First-principles data

the reaction HCOOH* → COOH* + H* on Ru(10-15) precovered with 2.2 tmm per nm², 1.35 nm² cell, tmm: trimethylenemethane | harmonic transition-state theory on rev-vdW-DF2 (remark: this method missed its lab check on clean surfaces' barriers; the layer rearranges into a lower form than its reference; the layer has a lower arrangement that the search missed; the barrier may be too high, as the path starts above the reactants' lowest state; counts from the reactant's rearranged layer; the top may be too high, as its layer is in a higher form than the reactant's; the search may have missed a lower arrangement of the layer) | 300 °C reverse rate constant per site at unit coverages, log10(k/s⁻¹): 3.2